Computed values

r²SCAN run on Au2CuCa5 [Pbam] finished: mean Bader basin volume (Ca) = 16.7 Å³, mean Bader basin volume (Cu) = 45.3 Å³, mean Bader basin volume (Au) = 47.3 Å³
r²SCAN run on Ag4Ca4Sr3 [Immm] finished: width of hyperbolic range = 0.00 eV, mean interband ε2 from 800 to 2500 nm = 32
r²SCAN+rVV10 run on C18H26CuN4O4 [P-1] finished: electrons per atom (filled shells, C 2p) = 2.8, band centre from the valence band top (filled shells, C 2p) = -5.68 eV, electrons per atom (filled shells, O 2p) = 4.7, band centre from the valence band top (filled shells, O 2p) = -3.68 eV
r²SCAN run on CuPt3Fe [C2/c] finished: site moments (Fe) = 3.43 μB, site moments (Cu) = 0.04 μB